{"formula": "LiNbMoO6", "sg": "P-4", "xc": "an optimally tuned hybrid with spin-orbit coupling", "computed band gap [eV]": 3.9}
{"formula": "Li₂KPS₄", "sg": "I-42m, #121", "xc": "HSE", "computed band gap [eV]": 3.5}
{"formula": "LiBSe₂", "sg": "I-42d, #122", "xc": "HSE", "computed band gap [eV]": 2.8}
{"formula": "RbAlCl4", "sg": "Pnma", "xc": "DD-r2SCANH with spin-orbit coupling", "computed band gap [eV]": 9.2}